First-principles data

When Y8C3Te2 (space group P-1, no. 2) is calculated with r²SCAN, the states at Fermi level with spin-orbit coupling is 0.52 per eV per atom.
We ran r²SCAN on MgAgAu2Al2 (space group P-3m1) and found that its states at Fermi level with spin-orbit coupling is 0.24 per eV per atom.
When Ca3Ir2Si3 (space group Cmcm, no. 63) is calculated with r²SCAN, the states at Fermi level with spin-orbit coupling is 0.47 per eV per atom and the cohesive energy with spin-orbit coupling is 4.89 eV/atom.
When Ca2LaAg2Sn2 (space group R-3m, no. 166) is calculated with r²SCAN, the states at Fermi level with spin-orbit coupling is 0.37 per eV per atom.